Computed values

Crystal & Case & Method & Remark & Result \\
\hline
a free-standing (001) film of 4 cation layers cut from polar orthorhombic (Pca21) ZrO2 & polar axis c, 1×2 cell, with 1 × (O²⁻ added on the positive face and O²⁻ taken off on the negative face) per 53 Å² cell & PBEsol on r2SCAN+rVV10 geometries & not checked against measurements; it may have no barrier to the lower form; only metastable & surface energy per unit area (mean of both faces) 1.75 J m-2; energy with respect to the bulk monoclinic (P21/c) phase 780.7 meV per cation; vacuum-level shift on going from the negatively to the positively polarised face -0.81 eV \\
freestanding (100)-oriented antipolar Pbca HfO$_{2}$ thin film with a thickness of 6 cation layers & indexed on a 10.0 × 5.2 × 5.0 Å cell, with 2 HCl taken up on each face per 26 Å² cell & LDA on r2SCAN+rVV10 geometries & not checked against measurements & surface energy per unit area (mean of both faces, relative to the crystal and free HCl at 0 K) -0.50 J m-2; ΔE vs. bulk m-phase (P21/c) and free HCl at 0 K -108.3 meV per cation; ΔE$_{bulk}$ of the parent phase relative to the m-phase (P21/c) 28.9 meV per cation; average adsorption energy E$_{ads}$ per HCl molecule, referenced to the clean slab (negative if favourable) -2.191 eV \\
freestanding (100)-oriented antipolar Pbca Hf$_{0.5}$Zr$_{0.5}$O$_{2}$ thin film with a thickness of 3 cation layers & indexed on a 10.0 × 5.2 × 5.1 Å cell, Hf and Zr in alternate planes, bare & PBEsol on r2SCAN+rVV10 geometries & not checked against measurements; it may have no barrier to the lower form; only metastable & surface energy per unit area (mean of both faces) 2.11 J m-2; energy with respect to the bulk monoclinic (P21/c) phase 1205.2 meV per cation; absolute difference in E$_{vac}$ between the top and bottom surfaces 0.20 eV \\